Computed values

With DFT (r2SCAN), we obtain for monoclinic Y₂Pt₆Si (No. 12) a cell length a of 9.633 angstrom, a b of 5.586 angstrom, a unit-cell parameter c of 6.095 angstrom, a crystallographic density Dx of 14.38 g cm⁻³, an average nearest-neighbor distance ⟨dNN⟩ of 2.532 angstrom and an interaxial angle β in the conventional cell of 104.2 °.